1. hexagonal RuPt [P$\bar{6}$m2], (11$\bar{2}$0) facet, 8.2 Å thick layer: rMS-RPBEl average DOS within approximately ±0.2 eV of the Fermi level 1.343 states/eV per atom
2. orthorhombic Ba$_{2}$SrGe$_{6}$ [Immm], (100) facet, 7.0 Å thick layer: PBEsol average DOS within approximately ±0.2 eV of the Fermi level 0.362 states/eV per atom
3. rhombohedral Ti$_{7}$Co$_{6}$ [R$\bar{3}$m], (10$\bar{1}$1) facet, 4.2 Å thick layer: vdW-DF-C09 average DOS within approximately ±0.2 eV of the Fermi level 1.361 states/eV per atom, spin polarisation near the Fermi level -3.62 %, largest atomic spin magnetic moment 0.797 Bohr magnetons
4. HfTiN2 [I41/amd], (001) surface, 6.5 Å film: r²SCAN average DOS within approximately ±0.2 eV of the Fermi level 0.433 states/eV per atom
5. monoclinic CaMgAuIn [C2/m]: rMS-RPBEl average DOS within approximately ±0.2 eV of the Fermi level 0.427 states/eV per atom
6. monoclinic Zr$_{2}$Ti$_{2}$N$_{3}$ [C2/m], (110) facet, 9.0 Å thick layer: r2SCAN+rVV10+SOC average DOS within approximately ±0.2 eV of the Fermi level 0.516 states/eV per atom
7. rhombohedral Sc$_{4}$Ru$_{2}$ZnGa [R$\bar{3}$m]: r²SCAN average DOS within approximately ±0.2 eV of the Fermi level 0.523 states/eV per atom
8. tetragonal Zr$_{2}$TiGa$_{2}$ [P4/mbm], (101) facet, 8.3 Å thick layer: HSE06 average DOS within approximately ±0.2 eV of the Fermi level 0.420 states/eV per atom, spin polarisation near the Fermi level -9.44 %, largest atomic spin magnetic moment 1.304 Bohr magnetons